Computed values

Calculations on substitutional Sn on Ti sites at the (011) twin boundary in C54 TiSi2 (3.53 solute atoms nm⁻², cell setting with a shortest and c longest) with r2SCAN meta-GGA yield a shortest tin-silicon distance of 2.82 angstrom, a shortest tin-titanium distance of 3.07 angstrom, a Bader partial charge on the Sn solute of 0.35 e and a grain boundary expansion relative to the clean boundary, measured along the boundary normal of 0.22 angstrom.